crystal; symmetry; case; method; remark; result
LaRhNiSnAs; P4/nmm, No. 129; -; vdW-DF-cx; -; density of states N(E) averaged over approximately EF ± 0.2 eV 0.635 states/eV per atom
MgAg2In; Fm-3m, No. 225; (110) slab, 7.0 Å slab; GGA-PBEsol; -; density of states N(E) averaged over approximately EF ± 0.2 eV 0.328 states/eV per atom
Cs2TlRuF6; Fm-3m, No. 225; -; mBEEF; -; "density of states N(E) averaged over approximately EF ± 0.2 eV 0.832 states/eV per atom; electron spin polarization in an energy window around EF -100 %; highest spin moment of any atom 0.847 Bohr magnetons"
Y3Rh2PdIn3; P-62m, No. 189; (10-10) slab, 6.5 Å slab; rev-vdW-DF2; -; density of states N(E) averaged over approximately EF ± 0.2 eV 0.710 states/eV per atom
LaPd2Sn2; C2/m; (010) surface, 10.2 Å film; r²SCAN; -; density of states N(E) averaged over approximately EF ± 0.2 eV 0.552 states/eV per atom
Rh5Al; Cmmm, No. 65; -; r2SCAN+SOC; -; density of states N(E) averaged over approximately EF ± 0.2 eV 1.074 states/eV per atom
LaRuIn; P-62m, No. 189; (10-10) slab, 6.4 Å slab; HISS; -; density of states N(E) averaged over approximately EF ± 0.2 eV 0.288 states/eV per atom
Sc2TiAs3; I4/mmm, No. 139; (110) slab, 8.0 Å slab; MVS; -; density of states N(E) averaged over approximately EF ± 0.2 eV 0.341 states/eV per atom
Pd2AgSn2; P-3m1, No. 164; -; r²SCAN; -; density of states N(E) averaged over approximately EF ± 0.2 eV 0.291 states/eV per atom
La3NPBi; P21/m, No. 11; (001) slab, 9.3 Å slab; GGA-PBEsol; -; density of states N(E) averaged over approximately EF ± 0.2 eV 0.205 states/eV per atom
ZrRuIn; Cmcm, No. 63; (010) slab, 11.8 Å slab; r²SCAN; -; density of states N(E) averaged over approximately EF ± 0.2 eV 0.803 states/eV per atom
TaAuAl; P4/nmm, No. 129; (001) slab, 8.7 Å slab; r²SCAN; -; density of states N(E) averaged over approximately EF ± 0.2 eV 0.411 states/eV per atom
MgLaZn; P-62m, No. 189; (10-10) slab, 19.1 Å slab; r²SCAN; -; density of states N(E) averaged over approximately EF ± 0.2 eV 0.915 states/eV per atom
CaPd4Ge2; P42/mnm; (001) surface, 7.7 Å film; r²SCAN; -; density of states N(E) averaged over approximately EF ± 0.2 eV 0.438 states/eV per atom
Mn3FeNi2; P4/mmm, No. 123; (110) slab, 6.0 Å slab; HISS; -; "density of states N(E) averaged over approximately EF ± 0.2 eV 0.209 states/eV per atom; electron spin polarization in an energy window around EF 19.78 %; highest spin moment of any atom 4.221 Bohr magnetons"
Ag4Cu; C2/c; -; HISS; -; density of states N(E) averaged over approximately EF ± 0.2 eV 0.206 states/eV per atom
In5N4P; R3m; -; HSE12; -; density of states N(E) averaged over approximately EF ± 0.2 eV 0.051 states/eV per atom
PtIn2; I4/mcm, No. 140; (101) slab, 10.6 Å slab; r²SCAN; doubtful; density of states N(E) averaged over approximately EF ± 0.2 eV 0.444 states/eV per atom
SrRuIrSi2; I-4m2, No. 119; (100) slab, 8.3 Å slab; GGA-PBEsol; -; density of states N(E) averaged over approximately EF ± 0.2 eV 0.615 states/eV per atom
TiNi5; Cmmm; -; r²SCAN; -; density of states N(E) averaged over approximately EF ± 0.2 eV 1.012 states/eV per atom
MoMn2Al; P4/mmm; (110) surface, 4.2 Å film; vdW-DF-C09; doubtful; "density of states N(E) averaged over approximately EF ± 0.2 eV 0.664 states/eV per atom; electron spin polarization in an energy window around EF -16.28 %; highest spin moment of any atom 1.874 Bohr magnetons"
Hf2TaGe6; C222, No. 21; (001) slab, 13.8 Å slab; GGA-PBEsol; -; density of states N(E) averaged over approximately EF ± 0.2 eV 0.490 states/eV per atom
BaMg2AgSi; I4mm; -; HSE; -; density of states N(E) averaged over approximately EF ± 0.2 eV 0.376 states/eV per atom
ScOsGe; P-62m, No. 189; -; r2SCAN+SOC; -; density of states N(E) averaged over approximately EF ± 0.2 eV 0.236 states/eV per atom
Ni2In3; P-3m1, No. 164; -; r2SCAN+rVV10; -; density of states N(E) averaged over approximately EF ± 0.2 eV 0.314 states/eV per atom
Si3C2Ge; Pmn21, No. 31; (110) slab, 8.9 Å slab; GGA-PBEsol; -; density of states N(E) averaged over approximately EF ± 0.2 eV 0.209 states/eV per atom
Mg3IrAu2; P4/mmm, No. 123; -; optB86b-vdW; -; density of states N(E) averaged over approximately EF ± 0.2 eV 0.280 states/eV per atom
TiCoGe; P63mc, No. 186; (10-10) slab, 10.3 Å slab; r²SCAN; -; density of states N(E) averaged over approximately EF ± 0.2 eV 0.950 states/eV per atom
SrPtCuAs2; P4/nmm, No. 129; (100) slab, 8.7 Å slab; HSE; -; density of states N(E) averaged over approximately EF ± 0.2 eV 0.280 states/eV per atom
Ag2Cu5; I4/mmm, No. 139; (101) slab, 8.2 Å slab; HSE12s; -; density of states N(E) averaged over approximately EF ± 0.2 eV 0.260 states/eV per atom
PtTa2S2Se4; C2/m; -; DFT-LDA; -; density of states N(E) averaged over approximately EF ± 0.2 eV 0.170 states/eV per atom
Ca3Zn2Si4; C2/m, No. 12; (010) slab, 4.1 Å slab; SOGGA; -; density of states N(E) averaged over approximately EF ± 0.2 eV 0.651 states/eV per atom